Calculated properties

Compound & Symmetry & Case & Functional & Remark & Result \\
\hline
Cu8Sn(110) & I4/mmm, #139 & - & r²SCAN & on the Cu side of (110), next to Cu & barrier to splitting gaseous CH4 in r2SCAN 1.396 eV; energy of CH4's fragments side by side in r2SCAN 0.75 eV; transition-state energy for splitting CH4 in r2SCAN 1.40 eV \\
Y2Ru(100) & I4/mcm, #140 & - & r²SCAN & on (100), C next to Y, H to Ru and Y & barrier to splitting gaseous CH4 in r2SCAN 0.827 eV; barrier to splitting adsorbed CH4 in r2SCAN 0.90 eV; transition-state energy for splitting CH4 in r2SCAN 0.83 eV; energy of CH4's fragments side by side in r2SCAN -0.44 eV \\
MgTiPt2(110) & Fm-3m, #225 & - & r²SCAN & on (110), C next to Ti, H to Pt and Ti & barrier to splitting gaseous CH4 in r2SCAN 0.505 eV; barrier to splitting adsorbed CH4 in r2SCAN 0.69 eV; transition-state energy for splitting CH4 in r2SCAN 0.50 eV \\
Sc4Ni3Ir(110) & Im-3m, #229 & - & r²SCAN & on the ScNi side of (110), C next to Sc, H to Ni and Sc & barrier to splitting gaseous CH4 in r2SCAN 0.496 eV; barrier to splitting adsorbed CH4 in r2SCAN 0.61 eV; transition-state energy for splitting CH4 in r2SCAN 0.50 eV \\
In4Se3(010) & Pnnm, #58 & - & r²SCAN & on (010), C next to In, H to Se & barrier to splitting gaseous CH4 in r2SCAN 2.34 eV; energy of CH4's fragments side by side in r2SCAN 2.23 eV; transition-state energy for splitting CH4 in r2SCAN 2.34 eV \\
CaRhIn4(211) & Pmma, #51 & - & r²SCAN & on (211), next to Rh & barrier to splitting gaseous CH4 in r2SCAN 0.693 eV; barrier to splitting adsorbed CH4 in r2SCAN 0.90 eV; transition-state energy for splitting CH4 in r2SCAN 0.69 eV \\
C54-TiSi2(001) & - & - & r²SCAN & on (001), next to Ti & barrier to splitting gaseous CH4 in r2SCAN 0.773 eV; barrier to splitting adsorbed CH4 in r2SCAN 0.99 eV; transition-state energy for splitting CH4 in r2SCAN 0.77 eV \\
YMn2GeC(112) & Cmcm, #63 & - & r²SCAN & on (112), next to Mn & barrier to splitting gaseous CH4 in r2SCAN 1.151 eV \\
Sc2Mg3Co(001) & P4/mmm, #123 & - & r²SCAN & on the first side of (001), next to Mg & barrier to splitting gaseous CH4 in r2SCAN 1.797 eV; transition-state energy for splitting CH4 in r2SCAN 1.80 eV \\
Ti3B4 & Immm & (001) surface & r²SCAN & on (001), C next to Ti, H to B and Ti & barrier to splitting gaseous CH4 in r2SCAN 0.697 eV; transition-state energy for splitting CH4 in r2SCAN 0.70 eV \\
LaScCu4 & P6/mmm & (0001) surface & r²SCAN & on the La side of (0001), next to La & barrier to splitting gaseous CH4 in r2SCAN 0.95 eV; energy of CH4's fragments side by side in r2SCAN -0.80 eV; transition-state energy for splitting CH4 in r2SCAN 0.95 eV \\
ScAlGe(100) & Cmcm, #63 & - & r²SCAN & on (100), C next to Sc, H to Ge and Sc & barrier to splitting gaseous CH4 in r2SCAN 1.12 eV; barrier to splitting adsorbed CH4 in r2SCAN 1.34 eV; transition-state energy for splitting CH4 in r2SCAN 1.12 eV \\
Pt3Ge2 & Cmcm & (110) surface & r²SCAN & on (110), next to Pt & barrier to splitting gaseous CH4 in r2SCAN 1.396 eV; energy of CH4's fragments side by side in r2SCAN 0.79 eV; transition-state energy for splitting CH4 in r2SCAN 1.40 eV \\
Sc2Pd3Sn(11-20) & P-3m1, #164 & - & r²SCAN & on (11−20), C next to Sc, H to Pd and Sc & barrier to splitting gaseous CH4 in r2SCAN 0.628 eV; barrier to splitting adsorbed CH4 in r2SCAN 0.82 eV; transition-state energy for splitting CH4 in r2SCAN 0.63 eV \\
MnFeSn4 & I422 & (110) surface & r²SCAN & on the second side of (110), C next to Mn, H to Fe and Mn & barrier to splitting gaseous CH4 in r2SCAN 1.497 eV; energy of CH4's fragments side by side in r2SCAN 0.97 eV; transition-state energy for splitting CH4 in r2SCAN 1.50 eV \\
B2 YIr(110) & Pm-3m, #221 & - & r²SCAN & on (110), C next to Y, H to Ir and Y & barrier to splitting gaseous CH4 in r2SCAN 0.544 eV; barrier to splitting adsorbed CH4 in r2SCAN 0.71 eV; transition-state energy for splitting CH4 in r2SCAN 0.54 eV \\
Sc2Mg2Co & I4/mmm & (001) surface & r²SCAN & on (001), next to Mg & barrier to splitting gaseous CH4 in r2SCAN 1.786 eV; transition-state energy for splitting CH4 in r2SCAN 1.79 eV \\
BaZn2Sn2(103) & I4/mmm, #139 & - & r²SCAN & on (103), C next to Ba, H to Ba and Sn & barrier to splitting gaseous CH4 in r2SCAN 1.872 eV; barrier to splitting adsorbed CH4 in r2SCAN 2.02 eV; transition-state energy for splitting CH4 in r2SCAN 1.87 eV \\
Nb3Te(100) & Pm-3n, #223 & - & r²SCAN & on (100), next to Nb & barrier to splitting gaseous CH4 in r2SCAN 0.399 eV; barrier to splitting adsorbed CH4 in r2SCAN 0.58 eV; transition-state energy for splitting CH4 in r2SCAN 0.40 eV; energy of CH4's fragments side by side in r2SCAN -0.95 eV \\
Fe5Ni6Ge & Immm & (123) surface & r²SCAN & on (123), C next to Fe, H to Fe and Ni & barrier to splitting gaseous CH4 in r2SCAN 0.839 eV; transition-state energy for splitting CH4 in r2SCAN 0.84 eV \\
Mg2Zr2Ti(001) & I4/mmm, #139 & - & r²SCAN & on (001), next to Mg & barrier to splitting gaseous CH4 in r2SCAN 1.71 eV; transition-state energy for splitting CH4 in r2SCAN 1.71 eV \\
Cu2MnTe2(100) & F-43m, #216 & - & r²SCAN & on (100), next to Mn & barrier to splitting gaseous CH4 in r2SCAN 1.859 eV; transition-state energy for splitting CH4 in r2SCAN 1.86 eV \\